Computed values

gaseous GaF3(thf), name: trifluoro(tetrahydrofuran)gallium; binary-encounter-Bethe (BEB) theory on G0W0 levels//ωB97X-D3(BJ) (remark: not checked against measurements); total electron-impact ionization cross section at 15 eV 0.619 Å²; total electron-impact ionization cross section at 20 eV 3.69 Å²; total electron-impact ionization cross section at 30 eV 9.21 Å²; total electron-impact ionization cross section at 50 eV 14.8 Å²; total electron-impact ionization cross section at 70 eV 16.8 Å²; total electron-impact ionization cross section at 100 eV 17.4 Å²
the gas-phase dissociative electron attachment e⁻ + ScCl2(OSiMe3) → ScCl(OSiMe3)⁻ + Cl; PBE0-D3(BJ)//ωB97X-D3(BJ) (remark: not checked against measurements); thermochemical threshold at 0 K 4.22 eV
copper impurity at the CSL Σ9 (114)[1-10] symmetric tilt boundary in fcc iridium, 1 solute atom per 1.25 nm²; DFT-r2SCAN (remark: not checked against measurements; the parted cell's thin grains changed as it relaxed); surface segregation energy from a substitutional site in bulk Ir, solute at its most stable site on either fracture surface (negative if bound) -0.89 eV
reaction SiCH3* + H* → CH4* + Si* on Si/Ti-terminated C54-TiSi2(131) (axes a < b < c); RPBE//rev-vdW-DF2 (remark: not checked against measurements); ΔE of reaction with adsorbates at infinite separation -0.25 eV
amorphous gallium zinc oxide with an atomic Ga:Zn ratio of 1:2, Zn atom (bonded to 4 O at 1.90 to 2.02 Å), defect-free, melt-quenched sample 5; DFT-r2SCAN (remark: such values missed their lab check; a learned potential made the glass); ⁶⁷Zn NQCC (C_Q) -17.6 MHz; electric field gradient asymmetry parameter 0.86
dissociation of adsorbed RuF5 into RuF4* and F* on the Ru/Si-terminated (110) surface of CsCl-type RuSi at an I precoverage of 4.1 nm⁻², simulation cell of 0.97 nm² in the surface plane; harmonic transition-state theory on optB88-vdW//rev-vdW-DF2 (remark: the same calculation in rev-vdW-DF2 missed its lab check on clean surfaces' barriers; the surface itself rearranges; an adsorbed state may be short-lived; it may split as it lands; the layer rearranges into a higher form than its reference, and a lower one may exist; no saddle, as the path falls straight to the products; may be too fast, as any rise to the separated fragments isn't counted); decadic logarithm of the forward rate coefficient in s⁻¹ at 200 °C 13.0; decadic logarithm of the forward rate coefficient in s⁻¹ at 300 °C 13.1; decadic logarithm of the forward rate coefficient in s⁻¹ at 400 °C 13.1
amorphous mixed oxide of indium, gallium and zinc in the atomic proportions 2:3:1, O atom (bonded to 3 Ga; 3.02 Å from the defect) at an O vacancy (charge +2; the missing O was bonded to 2 In and 2 Ga; nearest metals Ga at 2.1 Å, In at 2.3 Å, Ga at 2.4 Å, In at 2.7 Å and Ga at 3.3 Å); DFT-r2SCAN (remark: not checked against measurements; a learned potential made the glass; without the cell's charged background, about 0.2 eV higher per unit of positive charge; with the core hole its sign may differ); ΔEB(O 1s, initial state) with respect to the pristine-film O average 0.94 eV; defect-induced initial-state shift in the O 1s binding energy of the same atom 0.27 eV
alpha-quartz SiO2 in P3221, Ga on Si's site next to interstitial K, charge 0; DFT-r2SCAN; Bader charge on a single Si atom at 4.0 Å from the defect centre 3.25 e; Bader charge on a single Si atom at 4.3 Å from the defect centre 3.26 e
clean (110) surface of copper, surface Cu atom (bonded to H and 7 Cu; 0.1 Å above the adsorbate-free surface's top heavy atom) beside the adsorbed product of the step SiH4 → SiH3* + H*, surface coverage 0.93 nm⁻²; r2SCAN+rVV10 (remark: the product may have lower forms); copper–hydrogen bond length 1.63 angstrom; smallest bonded Cu–Cu distance 2.45 angstrom; length of the longest copper–copper bond 2.53 angstrom
BAs (space group F-43m) doped with Te to 2.3×10²¹ cm⁻³ (6.25% substitution of As), non-SOC calculation, ordered array of neutral impurities, host at its undoped r2SCAN lattice constants; DFT-r2SCAN (remark: not checked against measurements); energy shift of the top of the valence band on doping, with the cores of the host atoms lined up -0.102 eV; VBM spectral weight 99 %; percentage contribution of tellurium to the valence band maximum (VBM) 4.3 %; energy shift of the bottom of the conduction band on doping, with the cores of the host atoms lined up -0.168 eV; retained spectral weight at the conduction band minimum (CBM) 99 %; fraction of the conduction band edge state on tellurium 9.5 %
a-ZrO2/a-Al2O3 stack, O atom (bonded to 4 Zr at 2.11 to 2.36 Å; 2.2 Å from the defect's centre; 5.9 Å into the amorphous ZrO2 from the interface) at an O vacancy (charge +1; spin moment 1 μB; 5.6 Å into the amorphous ZrO2 from the interface) in a stack; PBEsol ΔSCF on HSE06 geometries (remark: atoms' shifts narrowly missed their lab check; one small model of the interface; includes a wider rearrangement of the stack); initial-state O 1s CLS vs. the mean line of the defect-free a-ZrO2 interior 0.64 eV; final-state contribution to the O 1s core-level shift relative to the mean line inside defect-free amorphous ZrO2 -0.06 eV
interstitial H near the Ge(001)/Al2O3 interface, 0.3 Å into the Ge from interface 2, the lower (001) face of Ge against Al2O3, bonded to 1 O at charge +1, bonded to 1 O at charge -1; TASK (remark: one site in one model; one charge is only metastable; its rebonding leaves an atom further out short of a bond; the H stays a proton, with its electrons on the stack's own atoms; its depth differs with its charge; the same calculation in HSE06 missed its lab check); E(0/-1) − EV, with EV of Ge -1.63 eV
monoclinic hafnium(IV) oxide, complex of a nitrogen interstitial and titanium on the hafnium site, charge +2, C1 symmetry, local vibrational mode: the 2nd highest of 2, an asymmetric O-N-O stretch; HSE06 at r2SCAN's lattice (remark: its lab check passed, but had no case like this); harmonic vibrational frequency 1041 cm⁻¹
amorphous indium zinc oxide with an atomic In:Zn ratio of 1:5, Zn atom (bonded to 5 O; 3.87 Å from the defect) at an O vacancy (charge 0; the missing O was bonded to 4 Zn; nearest metals Zn at 1.6 Å, Zn at 1.7 Å, Zn at 1.8 Å, Zn at 2.0 Å and Zn at 3.4 Å); DFT-r2SCAN (remark: not checked against measurements; a learned potential made the glass; with the core hole its sign may differ); ΔEB(Zn 1s, initial state) with respect to the pristine-film Zn average -0.67 eV; defect-induced initial-state shift in the Zn 1s binding energy of the same atom -0.16 eV
wurtzite ZnO co-doped with Na (25% of cation sites) and In (25% of cation sites), 0 GPa, Zn24Na12In12O48 quasirandom supercell, single configuration; r2SCAN+rVV10; mean Z*⊥(O), perpendicular to c -2.00 e; mean BEC of O along c -2.11 e
(100)-oriented Si0.5Ge0.5 with a bare surface (tilted dimers, p(2×2) superstructure), N atom (bonded to 2 H and N) of intact adsorbed N2H4, surface coverage 0.82 nm⁻²; PBEsol ΔSCF on r2SCAN+rVV10 geometries (remark: not checked against measurements; one random arrangement of the alloy; less sure, as electrons probably drifted into a level that the hole pulls down); N 1s core-electron binding energy shift (ΔCEBE) relative to N bound to 2 H and N in an isolated N2H4 molecule -0.71 eV
clean (110) surface of tungsten, N atom (in C6H14N; bonded to 2 C, and to 2 W of the surface) of the adsorbed product of the step SiH3(NiPr2) → SiH3* + NiPr2*, surface coverage 0.88 nm⁻²; r2SCAN on r2SCAN+rVV10 geometries (remark: the product may have lower forms); ground-state QTAIM charge of N -1.19 e; Bader charge on core-ionised N, counting the hole's positive charge -1.17 e; Bader electrons gained by the adsorbate upon core-hole creation (overestimates the charge transfer) 0.58
amorphous mixed oxide of indium, gallium and zinc in the atomic proportions 5:1:6, O atom (bonded to 3 In at 2.09 to 2.13 Å), defect-free, melt-quenched sample 6; DFT-r2SCAN (remark: such values missed their lab check; a learned potential made the glass); ¹⁷O quadrupole coupling constant (C_Q) 4.21 MHz; electric field gradient asymmetry parameter 0.66
hafnium(IV) silicate in I4_1/amd, complex of a silicon antisite on the hafnium site and lanthanum on the hafnium site, net charge -1 e; DFT-r2SCAN (remark: such values missed their lab check); initial-state chemical shift of the oxygen 1s binding energy, referenced to the perfect lattice, for the atom with the higher value of 2 distinct kinds lying 3.7 Å from the centre of the defect -0.50 eV; O 1s XPS binding energy shift from the pristine host (initial-state approximation, one atom 4.1 Å away from the defect center) -0.73 eV
ordered Hf0.5Zr0.5O2 in Pc, nitrogen on the oxygen site, on the O sublattice with 2 Hf and 1 Zr neighbours, average bond length 2.11 Å, total magnetization 1 μB for q = 0 and 0 μB for q = -1, in a metastable structure at q = -1; DFT-HSE06 (remark: one charge is never the lowest (negative U)); generalised configuration coordinate offset ΔQ between the 0 and -1 charge states 2.80 amu^½ Å; largest single-atom relaxation between charge states 0 and -1 0.13 angstrom
amorphous indium gallium oxide with an atomic In:Ga ratio of 1:5, H atom (neighbours Ga at 1.77 Å (which has 3 O), In at 1.86 Å (5 O); nearest O at 2.51 and 2.54 Å) at an O vacancy holding one H (charge -1; as H on metal; the missing O was bonded to 1 In and 2 Ga; nearest metals Ga at 1.3 Å, Ga at 2.0 Å, In at 2.2 Å, Ga at 3.5 Å and Ga at 3.6 Å); HSE06 on r2SCAN geometries (remark: such values missed their lab check, which had only other elements; a learned potential made the glass; metals trap two of the electrons, and in HSE06 such forms are almost never as stable as charge +1); C_Q (e²qQ/h) of ²H 0.056 MHz; electric field gradient asymmetry parameter 0.41
Mg diffusion along the Σ3 (111)[1-10] symmetric tilt grain boundary in fcc Al; DFT-PBEsol (remark: the same calculation in r2SCAN missed its lab check); activation energy Q for diffusion parallel to [1-10], incl. any defect formation 1.26 eV; activation energy Q for diffusion parallel to [11-2], incl. any defect formation 1.26 eV; activation energy in the easiest direction minus the bulk value -0.07 eV; Qgb,min − Q_bulk + E_seg -0.10 eV
bixbyite diindium trioxide, diffusion of interstitial vanadium, path: the lowest for long-range travel, charge +3; DFT-PBEsol (remark: the supercell may bias an open shell's anisotropy; a doubtful electronic state; not checked against measurements); lowest eigenvalue of the saddle-point elastic dipole tensor relative to the orientation-averaged ground state (positive for lattice expansion) -7.8 eV; intermediate principal value of the saddle-point elastic dipole tensor relative to the orientation-averaged ground state (positive = expansive) 6.7 eV; ΔP_max, largest principal elastic dipole of the transition state after subtracting the orientation-averaged ground-state dipole (positive for dilatation of the crystal) 9.8 eV
the aqueous cleavage of the Si-O bond of Si(OSiH3)2F-OSiH3 (a cluster model of SiO2) by acetic acid, 3 further explicit waters, etchant at 1 mol/L, associative path; ωB97M-V/SMD//B3LYP-D4 (remark: this method missed its lab check); gas-phase electronic contribution to ΔG‡ at 25 °C 19.3 kJ mol⁻¹; implicit solvation contribution to the free energy barrier at 25 °C -6.7 kJ mol⁻¹; zero-point component ΔE_ZPE of the Gibbs activation energy at 25 °C 4.5 kJ mol⁻¹; finite-temperature enthalpy correction to the Gibbs free energy barrier (without ZPVE) at 25 °C 0.4 kJ mol⁻¹; entropic contribution (−TΔS‡) to the Gibbs free energy of activation at 25 °C 58.4 kJ mol⁻¹
a shorted capacitor of polar (Pca21) Hf0.5Zr0.5O2 (111) between Pt(111) electrodes, 6 cation planes thick, ordered alloy, fcc Pt strained to fit the film, abrupt single-domain model, polarization counted from cubic fluorite, with 1/2 N added for each outermost cation at its top interface, polarized toward the top interface, at the interface that the polarization points toward; r2SCAN+rVV10 (remark: not checked against measurements; an electrode reconstructed); number of contacts per unit area between film Hf and electrode Pt atoms 4.4 per nm²; shortest contact distance between film Hf and electrode Pt atoms 3.46 angstrom; average length of interfacial contacts between Hf atoms of the film and Pt atoms of the electrode 3.53 angstrom; number of contacts per unit area between film Zr and electrode Pt atoms 8.8 per nm²; shortest contact distance between film Zr and electrode Pt atoms 3.53 angstrom; average length of interfacial contacts between Zr atoms of the film and Pt atoms of the electrode 3.60 angstrom
galena (PbS) in Fm-3m, Ru on Pb's site; r2SCAN+rVV10; Q_Bader(Ru), q = +3 1.03 e; Q_Bader(Ru), q = +2 0.96 e; Q_Bader(Ru), q = +1 0.87 e; Q_Bader(Ru), q = 0 0.69 e
the gas-phase oxidative addition MoHCp(CO)2 + SiH2Cl2 → MoH(SiH2Cl)CpCl(CO)2; ωB97X-D3(BJ); net atomic charge of Mo in the product from Hirshfeld population analysis 0.32 e
gas-phase AlF3 + In(CH3)3 ligand-exchange product complex before dissociation into Al(CH3)F2 and In(CH3)2F, singlet state; ωB97M-V//ωB97X-D3(BJ) (remark: not checked against measurements); H_rel (298 K, separated reactants as zero) -177.6 kJ mol⁻¹
amorphous gallium zinc oxide with an atomic Ga:Zn ratio of 2:1, Ga atom (neighbours O at 1.80, 1.85, 1.88 and 1.93 Å; nearest metal Ga at 2.76 Å; 2.39 Å from the defect) at an O vacancy (charge +2; the missing O was bonded to 2 Ga and 1 Zn; nearest metals Ga at 2.0 Å, Ga at 2.4 Å, Zn at 2.9 Å, Ga at 3.0 Å and Zn at 3.7 Å); r2SCAN ΔSCF (remark: not checked against measurements; a learned potential made the glass; includes a lasting rearrangement of the glass; without the cell's charged background, about 0.2 eV higher per unit of positive charge); ΔEB(Ga 2p) with respect to the pristine-film Ga average 0.65 eV
cubic indium monophosphide in F-43m, bismuth on the indium site, charge state q = 0; PBEsol (partly with r2SCAN force constants) + T-matrix (remark: not checked against measurements; from a small supercell, whose images affect the defect strongly); lowest phonon scattering resonance frequency (sharp or broad) from phase-shift analysis 1.4 THz
Al(C2H5)3* → Al(C2H5)2* + C2H5* on Al-terminated θ-CuAl2(001) with 6.2 preadsorbed I atoms per nm², simulation cell of 1.46 nm² in the surface plane; harmonic transition-state theory on rev-vdW-DF2 (remark: this method missed its lab check on clean surfaces' barriers; may be too fast, as any rise to the separated fragments isn't counted); decadic logarithm of the forward rate coefficient in s⁻¹ at 200 °C -2.2; decadic logarithm of the forward rate coefficient in s⁻¹ at 300 °C 0.0; decadic logarithm of the forward rate coefficient in s⁻¹ at 400 °C 1.6; log₁₀ of the reaction probability per gas-surface collision at 300 °C, without blocking by the layer -12.5
amorphous mixed oxide of indium, gallium and zinc in the atomic proportions 2:1:3, O atom (bonded to 2 In and 1 Zn; 3.50 Å from the defect) at interstitial H (charge -1; as a hydroxyl; nearest metals Zn at 2.5 Å, Ga at 2.7 Å, Zn at 2.7 Å, In at 2.9 Å and In at 2.9 Å); LAK on r2SCAN geometries (remark: such values missed their lab check; a learned potential made the glass; it may ionize in a larger cell; metals trap two of the electrons, and in HSE06 such forms are almost never as stable as charge +1; includes a lasting rearrangement of the glass); ¹⁷O quadrupole coupling constant (C_Q) 4.22 MHz